Within r2SCAN, Na_Mg in cubic MgO₂ (1 in 16) is found to have a lattice parameter a of 4.859 Å, an average nearest-neighbor distance at the 6-coordinate dopant site of 2.256 Å and a change in cell volume per atom of 1.564 %. Within r2SCAN, N substituting for O (4-fold site) in Zn2SiO4 (P-3m1) (12.5% N) is found to have a lattice parameter a of 5.939 Å, a lattice parameter c of 4.896 Å, an average distance from the dopant site to its nearest neighbor of 1.697 Å and a change in cell volume per atom of 0.090 %.